half-Heusler YNiSb, structure from r2SCAN relaxation
functional: G0W0@r2SCAN, plus r2SCAN's shift by spin-orbit coupling
computed band gap: 0.5 eV

monoclinic cupric oxide (No. 15)
functional: hybrid DFT (HSE06)
computed band gap: 2.6 eV